{"formula": "SrAl₂Se₂Te₂", "sg": "Cccm, orthorhombic", "case": "neutral point defect V_Sr, relative to the pure elements, supercell of 28 atoms", "xc": "DFT-LDA", "remark": "doubtful: it includes the strain energy of another functional's geometry", "formation enthalpy [eV]": 6.3}
{"formula": "Ca₆NiAs₂", "sg": "P6̄2m, hexagonal", "case": "neutral point defect V_Ca (11-fold site), relative to the pure elements, supercell of 27 atoms", "xc": "DFT-LDA", "remark": "doubtful: it includes the strain energy of another functional's geometry", "formation enthalpy [eV]": 1.5}
{"formula": "MgAg₃ZnGa", "sg": "P2₁/m, monoclinic", "case": "neutral point defect Ga_Zn, relative to the pure elements, supercell of 36 atoms", "xc": "HSE", "remark": "doubtful: it includes the strain energy of another functional's geometry", "formation enthalpy [eV]": 0.1}
{"formula": "Mg₁₄CrGa", "sg": "P6̄m2, hexagonal", "case": "neutral point defect V_Mg (next to 2 Ga and 10 Mg), relative to the pure elements, supercell of 32 atoms", "xc": "PET-OMat-S (machine-learned potential)", "formation enthalpy [eV]": 0.8}
{"formula": "BaAlSiF", "sg": "P4/nmm, tetragonal", "case": "neutral point defect V_Si, relative to the pure elements, supercell of 32 atoms", "xc": "GGA-PBEsol", "remark": "doubtful", "formation enthalpy [eV]": 1.3}
{"formula": "Ba₃RuN₃", "sg": "P6₃/m, hexagonal", "case": "neutral point defect V_Ru, relative to the pure elements, supercell of 28 atoms", "xc": "SOGGA", "remark": "doubtful: it includes the strain energy of another functional's geometry", "formation enthalpy [eV]": 3.3}
{"formula": "Ga₈P₃As₂Sb₃", "sg": "P3m1, trigonal", "case": "neutral point defect Sb_P (site 3 of 3), relative to the pure elements, supercell of 48 atoms", "xc": "BLYP", "remark": "doubtful: it includes the strain energy of another functional's geometry", "formation enthalpy [eV]": 1.0}
{"formula": "Sc₃RuAg₂", "sg": "P4/mmm, tetragonal", "case": "neutral point defect V_Ru, relative to the pure elements, supercell of 24 atoms", "xc": "r²SCAN", "formation enthalpy [eV]": 2.2}